Simulation summary

Crystal; Symmetry; Method; Remark; Enthalpy of mixing ΔH_mix with respect to pure Pm-3n manganese and Pm-3n iron [meV/atom]
Fe3Mn; Pm-3n, #223; SevenNet-l3i5 (machine-learned potential); doubtful: the cell and its end members may not have kept one structure; -7.738